Simulation summary

formula, theory, result
NbAs (103) (I41md) with a ScPt (110) (Pm-3m) overlayer, r2SCAN+rVV10, work of separation 2.25 J/m²; shortest distance across 2.49 Å; contact potential -1.22 eV
Fm-3m LiH(100) on F-43m GaAs(100), r2SCAN+rVV10, work of separation 0.571 J/m²; shortest distance across 1.80 Å; interface dipole -1.42 eV